Calculations on the gas-phase oxidative-addition pathway from NiCl2 + SiHCl3 to NiH(SiCl3)Cl2 with ωB97X-D3(BJ) (remark: a species has a lower, rearranged form; a species has a lower isomer; a species is a high-lying quintet, not what would really form) yield a Hirshfeld charge on the Ni in the product of 0.25 e.